DFT results

[DFT (r2SCAN)] SrLa₂F₈ (Cm) (remark: signs depend on the cell's orientation): r62 Pockels coefficient = 0.11 pm/V, r51 Pockels coefficient = 0.09 pm/V, r23 Pockels coefficient = 0.07 pm/V, r31 Pockels coefficient = -0.03 pm/V
[r2SCAN and r2SCAN+rVV10] CdInPSe (R3m) (remark: signs depend on the cell's orientation): r33 Pockels coefficient = -3.99 pm/V, r22 Pockels coefficient = 2.46 pm/V, r51 Pockels coefficient = 1.90 pm/V, r13 Pockels coefficient = 1.76 pm/V